When HfTi4Se10 (P-3m1) (+1.5% biaxial strain in the (0001) plane, other dimensions held) is calculated with PBE+D3(BJ), the average nearest-neighbor distance is 2.580 Å, the shortest center-to-vertex distance in the Hf coordination polyhedron is 2.643 Å and the maximum first-shell Hf–neighbour separation r_max is 2.643 Å. We ran PBEsol on hexagonal AuScO2 (P63/mmc, hexagonal) (lattice parameters set to AuInO2 values) and found that its average nearest-neighbor distance is 2.097 Å and its mean distance d_avg of the 6 nearest atoms from the Sc site is 2.163 Å.